Computed values

Crystal  Symmetry  Method  Result
Ba2NpTaO6  C2/m  DFT-r2SCAN  electron effective mass along b 0.48 m0; effective mass of electrons at an angle of 2° to the crystallographic c axis 0.59 m0; electron eff. mass (2° off the (100) normal) 10 m0
HgNi2Br6  P-31m  r2SCAN+U+rVV10  size of the spin moment per nickel atom with spin-orbit interaction included 1.63 Bohr magnetons
Ba8NiCu2  C2/m  r2SCAN+rVV10  average QTAIM atomic volume of Ba 52.0 Å^3; average QTAIM atomic volume of Ni 36.9 Å^3; average QTAIM atomic volume of Cu 37.9 Å^3
HfTa2Mn3  P4/mmm  DFT-r2SCAN  electronic density of states N(EF) with SO coupling 0.55 per eV per atom; cohesive energy Ec including the spin-orbit interaction 5.21 eV per atom
PtCu5Ga2  Pbam  DFT-r2SCAN  electronic density of states N(EF) with SO coupling 0.31 per eV per atom
Ra3Am2MoO9  P-3m1  DFT-r2SCAN  distance between the nearest molybdenum and oxygen atoms 1.96 angstrom; distance between the nearest americium and oxygen atoms 2.21 angstrom; distance between the nearest radium and oxygen atoms 3.07 angstrom
PdClF3  P1  r2SCAN+rVV10  cell volume per atom 17.4 Å³/atom
V4O7F5  P1  r2SCAN+U shifted to the HSE06 gap  index of refraction at 39° to the a-axis for a wavelength of 589 nm 2.05; refractive index (589 nm, 27° from c) 2.29; refractive index at 589 nm in a direction 39° from the b axis 2.53
Rb3Ag2PuCl9  C2/m  r2SCAN+U  Ag 4d contribution to N(EF) in states per eV per Ag atom 0.64; Pu 6d contribution to N(EF) in states per eV per Pu atom 0.027; Pu 5f contribution to N(EF) in states per eV per Pu atom 2.69; Cl 3p contribution to N(EF) in states per eV per Cl atom 0.20
Sc3RhIn2  Cmmm  DFT-r2SCAN  L* value 74; CIE a* 2; b* 0.00; CIE 1976 a,b chroma 2
ordered BaTe0.5Se0.5  R-3m  r2SCAN+rVV10  me* (DOS) 1.0 m0; conduction band effective density of states Nc at 300 K 2.5e+19 cm^-3; E_CB2 − E_CB1 2.46 eV; effective mass of a hole (m*h) 0.78 m0; hole DOS effective mass 1.3 m0; valence band effective density of states Nv at 300 K 3.8e+19 cm^-3
Ca4SbI5  C2/m  r2SCAN+rVV10 shifted to the HSE06 gap  refractive index extrapolated to infinite wavelength 2.15; electronic part of the relative permittivity (εel) 4.61; n at 589 nm 2.33; birefringence in the long-wavelength limit 0.032; birefringence at 589 nm 0.154; direct optical absorption onset E_onset at 1 μm⁻¹ 2.22 eV
Zr3Zn3Al  Imm2  DFT-r2SCAN  distance between the nearest zinc and aluminum atoms 2.49 angstrom; smallest zinc–zinc separation d_min 2.50 angstrom; distance between the nearest zirconium and zinc atoms 2.88 angstrom
MgPt5Ga  P4/mmm  DFT-r2SCAN  electronic density of states N(EF) with SO coupling 0.73 per eV per atom
NaMoO2(AsO4)  Pca2_1  DFT-r2SCAN  splitting of the top two valence bands 0.00 eV
Rb7H5Se  Cmcm  r2SCAN+rVV10  a-axis hole effective mass 0.72 m0